First-principles data

[PET-OMAD-S (machine-learned potential)] Na2LiCo3O6 [C2/m]: Voigt–Reuss–Hill shear modulus = 94.98 GPa, E_Hill = 233.0 GPa, polycrystalline Poisson's ratio ν (Hill average) = 0.227, isotropic aggregate V_P = 7.279 km s⁻¹, transverse sound velocity v_t of the polycrystalline aggregate = 4.327 km s⁻¹, elastic-constant Debye temperature T_D = 688.7 K
[PET-OMat-S (machine-learned potential)] Pb4Sn4S4Te3Se [R3m]: Voigt–Reuss–Hill shear modulus = 17.47 GPa, E_Hill = 44.68 GPa, elastic stiffness constant C11 = 60.87 GPa, elastic stiffness constant C12 = 21.48 GPa, elastic stiffness constant C13 = 25.47 GPa, elastic stiffness constant C33 = 40.66 GPa
[r2SCAN] alpha-MgH2 [P42/mnm]: Voigt–Reuss–Hill shear modulus = 38.47 GPa, E_Hill = 93.27 GPa, elastic stiffness constant C11 = 77.90 GPa, elastic stiffness constant C12 = 39.00 GPa, elastic stiffness constant C13 = 29.83 GPa, elastic stiffness constant C33 = 144.5 GPa
[PET-MAD-S 1.6 (machine-learned potential)] ordered Ba0.5Ca0.5Ga2P2 [P-3m1]: Voigt–Reuss–Hill shear modulus = 50.38 GPa, E_Hill = 119.0 GPa, elastic stiffness constant C11 = 129.7 GPa, elastic stiffness constant C12 = 31.45 GPa, elastic stiffness constant C13 = 28.90 GPa, elastic stiffness constant C33 = 120.9 GPa
[PBEsol] zincblende Si0.5Ge0.5: Voigt–Reuss–Hill shear modulus = 57.40 GPa, E_Hill = 139.3 GPa, elastic stiffness constant C11 = 137.6 GPa, elastic stiffness constant C12 = 52.57 GPa, elastic stiffness constant C44 = 70.20 GPa, polycrystalline Poisson's ratio ν (Hill average) = 0.213
[Stillinger-Weber (force field)] ordered Cd0.75Hg0.25S0.25Te0.75 [R3m]: Voigt–Reuss–Hill shear modulus = 21.23 GPa, E_Hill = 55.29 GPa, elastic stiffness constant C11 = 76.68 GPa, elastic stiffness constant C12 = 31.77 GPa, elastic stiffness constant C13 = 30.40 GPa, elastic stiffness constant C33 = 81.02 GPa
[PBEsol] LuInAl2O6 [R3]: Voigt–Reuss–Hill shear modulus = 100.0 GPa, E_Hill = 251.2 GPa, max. Γ phonon freq. (computed cell) = 706.4 cm-1, energy of mixing ΔE_mix (reference states: InAlO3 and LuAlO3, both in space group R3c) = 10.74 meV/atom, polycrystalline Poisson's ratio ν (Hill average) = 0.256, isotropic aggregate V_P = 6.497 km s⁻¹
[PBE] cubic perovskite SZO: Voigt–Reuss–Hill shear modulus = 91.03 GPa, E_Hill = 228.1 GPa, elastic stiffness constant C11 = 313.9 GPa, elastic stiffness constant C12 = 73.56 GPa, elastic stiffness constant C44 = 75.51 GPa, polycrystalline Poisson's ratio ν (Hill average) = 0.253; vs lab value: SrZrO3 (Pnma): Poisson's ratio = 0.25; SrZrO3 (perovskite, Pnma): Young's modulus = 170 GPa
[EAM (force field)] Ag [Fm-3m]: Voigt–Reuss–Hill shear modulus = 29.86 GPa, E_Hill = 81.77 GPa, elastic stiffness constant C11 = 124.8 GPa, elastic stiffness constant C12 = 93.82 GPa, elastic stiffness constant C44 = 46.27 GPa; vs lab value: shear modulus = 30.3 GPa (293 K, isotropic aggregate), Young's modulus = 78 GPa (approximate), C11 = 120 GPa (fcc, single crystal, 298 K), C12 = 93 GPa (single crystal, 300 K), C44 = 46 GPa (fcc, single crystal)
[PBE+D3] Bi3Te2Se [P3m1]: Voigt–Reuss–Hill shear modulus = 21.82 GPa, E_Hill = 54.26 GPa, elastic stiffness constant C11 = 76.45 GPa, elastic stiffness constant C12 = 21.03 GPa
[PET-OMat-S (machine-learned potential)] MgCoF4 [Cmmm]: Voigt–Reuss–Hill shear modulus = 36.57 GPa, E_Hill = 97.34 GPa
[EAM (force field)] Fe4Pt3Pd [Cmmm]: Voigt–Reuss–Hill shear modulus = 57.78 GPa, E_Hill = 158.5 GPa, polycrystalline Poisson's ratio ν (Hill average) = 0.372